Calculated properties

Task: estimate the PBE+D4 result for a neutral interstitial F atom (Fᵢ) in Ga₂InN₃ [P3̄m1, no. 164] (24-atom simulation cell, with respect to the elemental phases) (remark: doubtful: it includes the strain energy of another functional's geometry).
Answer: E_form 2.25 eV

Task: estimate the PET-OMat-S (machine-learned potential) result for ordered Mg₀.₅Zn₀.₅O [P4/mmm, no. 123].
Answer: bulk modulus B 153 GPa

Task: estimate the PBE+D3(BJ) result for Cs₆Cu₂SO [P3̄m1, no. 164] (remark: doubtful).
Answer: directionally averaged hole effective mass (harmonic mean) 4.965 m0

Q: What does PBEsol give for a substitutional Au impurity at the Os site (Au(Os)) in Cr3Si-type Mo₃Os (1 of 8 replaced)?
A: The energy of substitution is 0.65 eV.

Q: What does PBEsol give for an Au₃In(100) slab [Pmmn, no. 59] (4.7 Å thin film)?
A: The average nearest-neighbor distance is 2.904 Å, the slab thickness between the outermost nuclei is 2.492 Å and the smallest interatomic separation is 2.866 Å.

Task: estimate the LDA result for a two-dimensional structure of BiSbSe₂Te [R3m, no. 160] (layer number N = 1).
Answer: electron affinity 5.01 eV

Task: estimate the WC result for anosovite-type tantalum(V) nitride.
Answer: theoretical minimum direct energy gap 1.383 eV

Q: What does HSE06 give for a substitutional Sn impurity at the In site (Sn(In)) in InAlS₃ [P6₃/mmc, no. 194] (doped with 12.5% tin)?
A: The theoretical gap between the highest occupied and lowest unoccupied levels is 0.000 eV.

Task: estimate the PBE+D3(BJ) result for ordered Cs₀.₂₅K₀.₇₅ [P4/mmm, no. 123].
Answer: formation energy from the elements 0.01 eV/atom

Task: estimate the optB88-vdW result for the (001) surface of GeSb (germanium antimonide) [Fm3̄m, no. 225] (14.3 Å thin film).
Answer: electronic density of states near the Fermi level (within about 0.2 eV) 0.468 states/eV per atom

Task: estimate the LDA result for an ordered W₀.₅Mo₀.₅N(100) slab [Imm2, no. 44] (7.2 Å thin film) (remark: doubtful: it includes the strain energy of another functional's geometry).
Answer: surface energy γ 2.62 J/m^2

Task: estimate the MACE-MPA-0 (machine-learned potential) result for Pb8Se3STe4 [R-3m].
Answer: θD^el 172.5 K